ordered Sc<sub>0.5</sub>Al<sub>0.5</sub>N (#187), at the lattice parameters of InAlN<sub>2</sub> by GW (G0W0@PBE) => theoretical electronic band gap 2.6 eV
ordered Si<sub>3.5</sub>Ge<sub>0.5</sub>C<sub>3</sub> (#160), under 4 GPa by r2SCAN+rVV10 => theoretical electronic band gap 0.0 eV
Sr2LaRuO6 (R-3), +3% biaxial strain in the (11-20) plane by PBEsol => net magnetic moment μ 0.3 μB per atom
HfIr2NiSi4 (Pm), +0.8% biaxial strain in the (010) plane by PBE => a-axis lattice constant 5.047 angstrom, lattice constant b 3.730 angstrom, c 6.422 angstrom, ρ 10.23 g/cm^3, nearest-neighbor distance averaged over all atoms 2.394 angstrom, min. Hf–1NN distance 2.649 angstrom